compound, symmetry, theory, result
AgPd3Sb8, R-3, r2SCAN, nearest neighbours (Pd–Sb) 2.69 Å; nearest neighbours (Ag–Sb) 2.81 Å
AuGe4Te5, I4/mmm, r²SCAN+rVV10, formation energy -0.01 eV/atom
Ru3Hf2Sc, P4/mmm, r2SCAN, states at the Fermi level 0.30 per eV per atom
Hg2SeBrCl, C2/m, r²SCAN+rVV10, mean Bader charge (Hg) 0.59 e; mean Bader charge (Se) -0.19 e; mean Bader charge (Br) -0.49 e; mean Bader charge (Cl) -0.50 e
IrPdSe6, P-1, r²SCAN+rVV10, computed least direct gap 0.41 eV; computed band gap with spin-orbit coupling 0.18 eV
Ru3La11C18, R-3, r2SCAN, nearest neighbours (C–C) 1.32 Å; nearest neighbours (Ru–C) 1.90 Å; nearest neighbours (La–C) 2.64 Å
UGd2S5, Pnma, r²SCAN shifted to the HSE06 gap, refractive index at long wavelengths 2.73; electronic permittivity 7.45; refractive index at 589 nm 2.97; birefringence at long wavelengths 0.146; birefringence at 589 nm 0.078; onset of direct absorption at 1 per μm 1.68 eV
C9H14O6, P2_1, HSE06, computed least direct gap 5.99 eV; computed band gap with spin-orbit coupling 5.98 eV